| Formula | Symmetry | System | Functional | Remark | Result | measured |
|---|---|---|---|---|---|---|
| InN | - | (11-20) surface, 5.3 Å film | DFT-PBEsol | - | theoretical smallest direct gap 0.424 eV | bulk InN (P63mc): band gap = 0.7 eV (300 K, direct) |
| FeCo2Pt | No. 47 | (110) surface, 4.2 Å film | DFT-PBEsol | - | work function 5.21 eV | - |
| Ca2WMoO8 | No. 5 | substitutional N impurity at the O site (site 1 of 4), 12.5% N | DFT-PBE | - | net spin moment of the cell 1 μB; largest spin moment on one atom 0.498 μB | - |
| CoAuCu2Sn4 | P3m1 | - | PET-OMat-S (machine-learned potential) | - | formation energy -0.07 eV per atom | - |
| NaLaO2 | No. 166 | substitutional Zn impurity at the Na site, 1 in 7 | DFT-PBEsol | doubtful: the result may have an error that comes from the set-up or the analysis | mean distance from the doped site to its 6 nearest neighbours 2.645 Å | - |
| Pt4Ni3PdSi8 | Pm | - | RPBE | - | formation energy -0.53 eV per atom | - |
| strontiofluorite (SrF2) | - | (311) surface, 10.6 Å film | DFT-PBE | - | ionization energy 6.92 eV | SrF2 (Fm-3m): ionisation energy = 10.96 eV (printed as work function, counted from valence band top) |
| GdN | - | (001) film, about 10 Å thick, with Ti for the outermost Gd | DFT-PBE | - | magnetic moment 1.78 μB per atom | - |
| W2MoSi3Ge3 | No. 5 | - | DFT (LDA) | - | volume 13.8 Å³ per atom | - |
| beta-HgS | No. 216 | (110) surface, 16.6 Å film | PBEsol+D3(BJ) | - | electron affinity 5.26 eV | - |
| Sb2AsS2 | No. 12 | neutral As self-interstitial, 30-atom cell | DFT-r2SCAN | - | largest shift of a host atom 0.777 Å | - |
| TiN | - | (110)-oriented film, about 9 Å thick, with Cr for the outermost Ti | DFT-PBE | - | mean distance to the nearest neighbour 1.987 Å; height between the outermost atoms 7.365 Å; distance from a replaced site to the nearest atom of the rest of the film 1.891 Å | - |
| TiTaGe2Si2 | No. 22 | (110) surface, 4.2 Å film | DFT (LDA) | - | mean distance to the nearest neighbour 2.505 Å; distance between the film's outermost nuclei 3.096 Å; shortest distance between two atoms 2.467 Å | - |
| In2ClBr | Amm2 | sheet, 1 layer | rev-vdW-DF2 | doubtful | electron affinity 2.70 eV | - |
| Al2CS | No. 156 | substitutional Sn impurity at the Al site (4-fold site), 1 in 18 | SCAN | doubtful | net spin moment of the cell 1 μB | - |
| ScB2N3 | No. 12 | (110) surface, 7.6 Å film | DFT (LDA) | - | electron affinity 3.01 eV | - |
| Al5PAs4 | No. 160 | - | DFT-r2SCAN | doubtful: it includes the strain energy of another functional's geometry | formation energy -0.65 eV per atom | - |
| SnSi5 | Imm2 | - | PET-OMat-S (machine-learned potential) | - | volume 22.5 Å³ per atom | - |
| NbWCN | No. 25 | neutral C vacancy, 32-atom cell, from the pure elements | MACE-MPA-0 (machine-learned potential) | - | formation energy 1.21 eV | - |
| Hf4PtCd | No. 12 | (100) surface, 22.6 Å film | DFT-r2SCAN | doubtful: it includes the strain energy of another functional's geometry | surface energy 2.77 J/m² | - |
| HfZrTaSe6 | - | sheet | DFT-PBEsol | - | lattice constant a 3.613 Å; lattice constant b 18.82 Å; height between the outermost atoms 3.260 Å | - |
| C | No. 69 | substitutional P, 1 in 48 | DFT (LDA) | doubtful: it includes the strain energy of another functional's geometry | substitution energy 3.48 eV | - |
| MnCdV2O7 | No. 5 | - | DFT (LDA) | not the ground state | highest zone-centre vibration of the computed cell 809.8 cm⁻¹; largest spin moment on one atom 3.503 μB; energy of mixing from Mn2V2O7 and Cd2V2O7 in the C2/m structure 2.530 meV/atom | - |
| TaSSe | P63mc | sheet, 1 layer | vdW-DF-C09 | - | cleavage energy 0.56 J/m² | - |